Task: estimate the GGA-PBEsol result for Zr2CdN (space group Cmcm).
Answer: lowest optical phonon at the zone centre (negative if imaginary) 64.06 cm⁻¹

Task: estimate the r²SCAN result for Sr$_{2}$CaO$_{3}$ (space group P-3m1) (-0.5% biaxial strain in the (0001) plane).
Answer: energy relative to the unstrained cell 0.612 meV/atom and mean in-plane stress, positive in tension -1.016 GPa

Task: estimate the optB88-vdW result for YSI (space group Pmmn).
Answer: volume 34.0 Å³/atom

Task: estimate the AM05 result for n = 3 Ruddlesden–Popper Sr$_{4}$Ti$_{3}$O$_{10}$ (+0.5% biaxial strain in the (001) plane).
Answer: volume 12.6 Å³/atom

Q: What does GGA-PBEsol give for In4Al3P6Sb (space group Cm)?
A: The volume is 24.2 Å³/atom.

Task: estimate the MACE-MPA-0 (machine-learned potential) result for ordered TiGe$_{0.5}$Si$_{1.5}$ (space group C2).
Answer: energy of formation -0.50 eV/atom

Q: What does GGA-PBEsol give for BaRa$_{3}$F$_{8}$ (space group Pm-3m)?
A: The energy of formation is -3.81 eV/atom.

Task: estimate the PET-OMAD-S (machine-learned potential) result for AlB$_{4}$N$_{5}$ (space group I-4m2).
Answer: energy of formation -1.21 eV/atom

Q: What does GGA-PBEsol give for BaRh (space group P6$_{3}$/mmc)?
A: The energy of formation is -0.11 eV/atom.

Q: What does SCAN+rVV10 give for SrGe$_{2}$Br$_{5}$Cl (space group Cm) (remark: doubtful: the cell and its end members may not have kept one structure)?
A: The energy of mixing from SrGe2Br6 and SrGe2Cl6 in the C2/m structure is 6.400 meV/atom.

Q: What does HSE06+BSE give for ordered Al$_{0.5}$Ga$_{0.5}$N (space group P4/nmm) (2 + 2 superlattice)?
A: The refractive index at 589 nm with excitons is 2.478.

Task: estimate the TASK result for InGa4As4Sb (space group Imm2).
Answer: mean electron mass 0.05 m_e

Task: estimate the r²SCAN result for Mg$_{4}$Mn$_{4}$Si$_{3}$Ge (space group I4mm) (remark: not the ground state; doubtful: the cells may be in different spin or electronic states, so their differences needn't come from the stated change).
Answer: density of states within about 0.4 eV of the Fermi level 0.516 states/eV per atom, spin polarisation near the Fermi level -14.97 % and largest spin moment on one atom 2.668 μB

Task: estimate the PET-MAD-S 1.6 (machine-learned potential) result for Na2NiZnO4 (space group P2/m) (+1.2% uniaxial strain along [100]) (remark: without LO-TO splitting).
Answer: top optical phonon 569 cm-1

Task: estimate the r²SCAN result for SrPbAlTaO6 (space group F-43m).
Answer: volume 12.0 Å³/atom

Q: What does r²SCAN give for Ba$_{2}$Pd$_{3}$P (space group Pmm2)?
A: The phonon-limited resistivity at 300 K is 79.7 μΩ cm.

Q: What does r2SCAN+rVV10 give for GeSbTe3 (space group P21/m) (at 1 GPa) (remark: without LO-TO splitting)?
A: The top optical phonon is 191 cm-1.

Task: estimate the rMS-RPBEl result for Mg6AgSn (space group P4/mmm).
Answer: energy of formation -0.13 eV/atom

Q: What does SCAN give for Y2ZnAl (space group Amm2)?
A: The density of states within about 0.2 eV of the Fermi level is 0.941 states/eV per atom and the mean Fermi velocity is 2.816 10⁵ m/s.

Task: estimate the GGA-PBEsol result for Ta$_{4}$GaGeC$_{2}$ (space group P-6m2).
Answer: density of states within about 0.2 eV of the Fermi level 0.371 states/eV per atom, shear modulus (Hill average) 108.4 GPa, Young's modulus (Hill average) 278.5 GPa, elastic constant C11 321.2 GPa, elastic constant C12 142.0 GPa and elastic constant C13 176.6 GPa

Q: What does r2SCAN+D3(BJ)-ATM give for ScLu$_{2}$AlO$_{6}$ (space group C2/m)?
A: The energy of formation is -3.68 eV/atom.

Q: What does GGA-PBEsol give for Cs$_{2}$HgF$_{5}$ (space group P4/mmm)?
A: The bulk modulus is 17 GPa.

In experiments on unstrained Cu (Fm-3m), the plasma energy is 9.3 eV (bulk).
Task: estimate the GGA-PBEsol result for Cu (space group Fm-3m) (+3.6% shear strain between [001] and [110]).
Answer: density of states within about 0.2 eV of the Fermi level 0.299 states/eV per atom, mean Fermi velocity 10.85 10⁵ m/s, Drude plasma energy (mean over directions) 9.114 eV, resistivity times mean free path, ρλ (mean over directions) 6.478 10⁻¹⁶ Ω m², energy relative to the unstrained cell 4.162 meV/atom and shear stress 3.346 GPa

Task: estimate the GGA-PBEsol result for HfSnGe2O8 (space group Pmmm).
Answer: energy of formation -2.13 eV/atom

Task: estimate the r²SCAN result for Al$_{5}$P$_{2}$AsSb$_{2}$ (space group R3m) (-1% biaxial strain in the (0001) plane).
Answer: strain normal to the (0001) plane 0.493 %

Q: What does HSE give for Cd$_{3}$SeTe$_{2}$ (space group Pmm2)?
A: The calculated band gap is 1.30 eV.

Task: estimate the optB88-vdW result for SrAg$_{2}$GaSn (space group Imm2).
Answer: energy of formation -0.31 eV/atom

Task: estimate the PET-OMAD-S (machine-learned potential) result for Ba$_{2}$Cu$_{3}$AgO$_{4}$ (space group C2/m) (+1% uniaxial strain along [010]).
Answer: volume 16.7 Å³/atom

Q: What does r2SCAN+SOC give for BaCaAg$_{2}$Sn$_{2}$ (space group Imm2) (-0.75% biaxial strain in the (100) plane)?
A: The density of states within about 0.2 eV of the Fermi level is 0.269 states/eV per atom, the energy relative to the unstrained cell is 0.762 meV/atom and the mean in-plane stress, positive in tension is -0.594 GPa.

Task: estimate the PET-MAD-S 1.6 (machine-learned potential) result for CsK$_{3}$Zn$_{2}$Se$_{4}$ (space group Cm).
Answer: lowest optical phonon at the zone centre (negative if imaginary) 58.90 cm⁻¹

Q: What does PET-OMat-S (machine-learned potential) give for C11b Cr$_{2}$Al (space group I4/mmm)?
A: The volume is 12.8 Å³/atom.

Q: What does r²SCAN give for ordered In$_{0.4}$Al$_{0.6}$N (space group I-4m2) (remark: without LO-TO splitting)?
A: The top optical phonon is 768 cm-1.